With r2SCAN, we obtain for Ac4AsS3 [R-3m, no. 166] a bulk modulus of 73 GPa.
With r2SCAN, we obtain for Rb6BaBi7O21 [R-3, no. 148] a bulk modulus of 109 GPa.
With r2SCAN, we obtain for V2Mo6MnFe [R3m, no. 160] a bulk modulus of 197 GPa.
Calculations on BiSb3Te6 [C2/m, no. 12] with r²SCAN+rVV10 yield a bulk modulus of 30 GPa. Measurements on Bi0.5Sb1.5Te3 (alloy, R-3m) find a bulk modulus of 43.7 GPa (initial sample before powdering, 4 mass% excess Te, ultrasonic).
With PBEsol, we obtain for CaGeSi4 [P-3m1] a bulk modulus of 72 GPa.
Calculations on CaY4Ni2Bi [I4/mcm, no. 140] with r2SCAN yield a bulk modulus of 58 GPa.
With r²SCAN+rVV10, we obtain for K3SbTe3 [P213] a bulk modulus of 13 GPa.
With r2SCAN, we obtain for Li2AuTaTe4 [P-42m, no. 111] a bulk modulus of 12 GPa.
With r2SCAN, we obtain for BaGa2H [P3m1, no. 156] a bulk modulus of 43 GPa.
With r2SCAN, we obtain for Sr3Ir2O8 [P-62c, no. 190] a bulk modulus of 109 GPa.
With r²SCAN+rVV10, we obtain for Mg3VS4 [P63/mmc] a bulk modulus of 86 GPa.
With r²SCAN+rVV10, we obtain for MgInAlS4 [Imma] a bulk modulus of 83 GPa.
Calculations on Y14Cu2P6S7 [R-3m, no. 166] with r2SCAN yield a bulk modulus of 91 GPa.
Calculations on AlTiN2 [R-3m, no. 166] with r²SCAN+rVV10 yield a bulk modulus of 285 GPa.
Calculations on LuTaC2 [R-3m, no. 166] with r2SCAN yield a bulk modulus of 231 GPa.
Calculations on RhSn3 [Cmce, no. 64] with r2SCAN yield a bulk modulus of 87 GPa.
Calculations on FeZn3 [R-3m, no. 166] with r2SCAN yield a bulk modulus of 115 GPa.
Calculations on SrTa2O6 [P4/mmm] with r2SCAN yield a bulk modulus of 217 GPa.
Calculations on W2Re2Al3 [I4/mmm] with r2SCAN yield a bulk modulus of 234 GPa.
With r2SCAN, we obtain for HfSi2O3N2 [Cm] a bulk modulus of 126 GPa.
With r2SCAN, we obtain for Zn3HfNbN5 [P21] a bulk modulus of 154 GPa.
With r2SCAN, we obtain for In5Te4Br [I4/mmm, no. 139] a bulk modulus of 34 GPa.
Calculations on CaLu2Mg2Ti3O12 [I41/acd, no. 142] with r2SCAN yield a bulk modulus of 145 GPa.
Calculations on TiMoN2 [R-3m] with r2SCAN yield a bulk modulus of 325 GPa.
With PBEsol, we obtain for Sn2AsTe [R-3m] a bulk modulus of 59 GPa.
Calculations on L11 CoPt with r2SCAN yield a bulk modulus of 235 GPa.
With r2SCAN, we obtain for barium germanate [P63cm, no. 185] a bulk modulus of 76 GPa.
With r2SCAN, we obtain for CoNi2 [Cmcm] a bulk modulus of 223 GPa.
Calculations on Mn3GeAs4 [I-42m, no. 121] with r2SCAN yield a bulk modulus of 62 GPa.
Calculations on ZrPo3 [P21/m] with r²SCAN+rVV10 yield a bulk modulus of 35 GPa.
Calculations on CdZnSn2Sb4 [I-4, no. 82] with r²SCAN+rVV10 yield a bulk modulus of 47 GPa.
Calculations on RbNaMgBr3Cl [Pmc21, no. 26] with r2SCAN yield a bulk modulus of 23 GPa.